DFT results

Calculations on Ag4ZnCdAl2Te8 [C2, monoclinic] with GGA-PBEsol yield a formation energy of -0.21 eV atom⁻¹.
Calculations on Au2Ga2Sb [P63/mmc, hexagonal] with r²SCAN yield a formation energy of -0.14 eV atom⁻¹.
Calculations on Cs2HgBr [Cmcm, orthorhombic] with r²SCAN yield a formation energy of -1.16 eV atom⁻¹.
With r²SCAN, we obtain for Cu3Sn [I4/mmm] a formation energy of 0.07 eV atom⁻¹. In experiments on Cu3Sn (phase not stated), the formation enthalpy is -30.1 kJ/mol.